Computed values

When Cs₂K₂Mg₄Sb₃As in I4mm is calculated with HISS, the mean electron mass is 0.20 m_e.
When RuNiAl2 in P4/mmm is calculated with SevenNet-0 (machine-learned potential) (remark: without LO-TO splitting), the top optical phonon is 394 cm-1.
When SnS₂ in P6₃/mmc is calculated with DFT (LDA), the reflectance at 589 nm is 29.90 %, the refractive index at 589 nm is 3.059, the extinction coefficient at 589 nm is 0.990, the refractive index at 193 nm is 1.536 and the extinction coefficient at 193 nm is 2.815. Experiment gives SnS2 (P-3m1) a refractive index of 2.85 (at 589 nm, middle principal value).
When La2Ir4GaSi3 in P-4m2 is calculated with r²SCAN+SOC, the density of states within about 0.2 eV of the Fermi level is 0.534 states/eV per atom.
We ran PET-OMat-S (machine-learned potential) on Na₂HgSnCl₆ in R3 and found that its elastic constant C44 is 6.65 GPa, its Poisson's ratio (Hill average) is 0.389, its longitudinal speed of sound in a polycrystal is 3.046 km/s, its transverse speed of sound in a polycrystal is 1.299 km/s and its elastic Debye temperature is 144.5 K.
We ran hybrid DFT (HSE06) on BaSrMgLaTe₄ in P2/m and found that its theoretical band gap is 0.00 eV.
We ran hybrid DFT (HSE06) on Cu₂ScAlSe₄ in Aem2 and found that its theoretical smallest direct gap is 1.236 eV.
We ran DFT (r2SCAN) on Hf4AuGeC2 in P-6m2 (+1.5% biaxial strain in the (0001) plane) and found that its strain normal to the (0001) plane is -1.040 %.